r2SCAN+rVV10 predicts that GeH4 adsorbed on bare rutile-phase TiO2(110) (molecularly adsorbed at 0.87 per nm²) (remark: at best metastable, as a reacted form is lower in r2SCAN+rVV10) has a shortest H-Ti bond length between adsorbate and surface of 2.41 angstrom and a largest adsorption-induced change in Ge-H bond length of 0.018 angstrom. rev-vdW-DF2 predicts that Si2H6 on the clean Ti-terminated TiN(111) surface (molecularly adsorbed at 1.08 per nm²) (remark: at best metastable, as a reacted form is lower in r2SCAN+rVV10) has a shortest H-Ti bond length between adsorbate and surface of 1.78 angstrom.